compound, symmetry, method, result
NaBa2O6At, Fm-3m, PET-MAD-S 1.6+D3(BJ) (machine-learned potential), bulk modulus K 86 GPa
Hf5Zn, Cmmm, r2SCAN, length of lattice vector a 4.379 angstrom; b-axis lattice constant 13.02 angstrom; lattice constant c 4.366 angstrom